Simulation summary

Calculations on AlGaN2 (R3m) with PBE+D3(BJ) yield a computed widest band gap in the vicinity of the Fermi level of 2.746 eV and a computed occupied-unoccupied gap of 2.746 eV.
With PW91, we obtain for a (001) film of AuGa (about 13 Å thick) a density of states N(E) averaged over approximately EF ± 0.2 eV of 0.334 states/eV per atom.
With PBE, we obtain for a (110) slab of PbAg (Pm-3m) (15.5-Å-thick slab) a work function φ of 3.97 eV.
With PET-OMat-S (machine-learned potential), we obtain for AlZnIr4B4 (C2/m) (remark: doubtful: it relaxed to a cell whose proportions differ from the given one's by over 8%) a V/N of 11.3 Å³/atom.
Calculations on AlIn3O6 (R3) with PBE yield a V/N of 12.0 Å³/atom.
With PBEsol, we obtain for a (10-10) slab of wurtzite mercuric telluride (P6_3mc) (16.0-Å-thick slab) an average nearest-neighbor distance of 2.784 Å, a separation of the film's two opposite outermost atomic planes of 13.75 Å and a shortest interatomic contact of 2.710 Å.
With PET-OMat-S (machine-learned potential), we obtain for a neutral Ga vacancy (site 1 of 2) in InGaN2 (P3m1) (under +1.5% of biaxial strain in the (0001) plane (on the ordered crystal's own axes), 32-atom cell, from the pure elements) an E_form of 6.55 eV.
With MACE-MPA-0 (machine-learned potential), we obtain for Ca8SCl15 (Cm) (pair in the far arrangement) (remark: doubtful: it includes the strain energy of another functional's geometry) a defect–defect interaction energy (negative if attractive) of 0.691 eV.
With TPSS, we obtain for a (110) slab of zinc blende mercuric selenide (F-43m) (4.4-Å-thick slab) a CBM depth below vacuum of 4.21 eV.
With PBE+D3, we obtain for a (001) slab of GeSnO4 (P2_1/c) (10.3-Å-thick slab) an E_vac − E_VBM of 7.20 eV.
Calculations on a (100) slab of potassium gold(III) chloride (I4/mcm) (3.5-Å-thick slab) with LDA yield a specific surface energy of 0.18 J m⁻².
With HSE06, we obtain for a thin (001)-oriented layer of zirconium oxide (ca. 8 Å thick, outermost oxygen exchanged for selenium) a CBM depth below vacuum of 4.70 eV.
Calculations on a (100) slab of PbSnSeTe (P4/nmm) (6.6-Å-thick slab) with r2SCAN yield an E_vac − E_VBM of 4.36 eV.
With PBE, we obtain for Zn_In in AlInPSb (Pmm2) (site fraction 1/8) an a-axis length of 4.143 Å, a lattice parameter b of 4.306 Å, a c lattice constant of 6.161 Å, a ⟨d⟩ from the doped site to its 4 NNs of 2.556 Å and a change in average atomic volume of -1.713 %.
With HSE06@PBE, we obtain for the (10-11) surface of corundum-type In2O3 (R-3c) (4.6 Å film) a CBM depth below vacuum of 4.78 eV. In the lab, In2O3 (Ia-3) shows an electron affinity of 4.5 eV.
Calculations on SnHfCdCuO6 (R3) with PBE (remark: doubtful: it includes the strain energy of another functional's geometry) yield an energy of mixing ΔE_mix (reference states: CuCdSn2O6 and CuCdHf2O6, both in space group R3) of 15.77 meV atom⁻¹.
With PBE, we obtain for a (10-10) slab of Al6Co2CuIr3 (P-3m1) (3.6-Å-thick slab) a density of states N(E) averaged over approximately EF ± 0.2 eV of 0.574 states/eV per atom.
Calculations on a (11-20) slab of ZrHfN2 (P-6m2) (9.5-Å-thick slab) with PET-OMat-S (machine-learned potential) yield a specific surface energy of 1.93 J m⁻².
With PBE, we obtain for Ni2Fe3 (C2/m) a V/N of 11.5 Å³/atom.
Calculations on neutral Ta_Ti in Ru3TaTi2 (P4/mmm) (24-atom supercell, referenced to the pure elements) with LDA yield an E_form of 1.03 eV.
Calculations on a sheet of ZrS2 (P-3m1) (1 layer) with r2SCAN yield a CBM depth below vacuum of 5.30 eV.
With PBEsol, we obtain for Zn_Mg in AgMg (R-3m) (doped with 6.25% zinc) an a-axis length of 3.008 Å, a c lattice constant of 13.69 Å, a ⟨d⟩ from the doped site to its 12 NNs of 2.893 Å and a change in average atomic volume of -1.169 %.
Calculations on neutral Mo_W (site 2 of 2) in MoW3S8 (P-6m2) (36-atom supercell, referenced to the pure elements) with TPSS (remark: doubtful: it includes the strain energy of another functional's geometry) yield an E_form of -0.24 eV.
With PBE, we obtain for a two-dimensional crystal of Cd2I2BrCl (remark: doubtful: the cell and its end members may not have kept one structure) a ΔE_mix vs. isostructural 2D Cd2I3Cl and 2D Cd2Br3Cl of -0.024 meV atom⁻¹.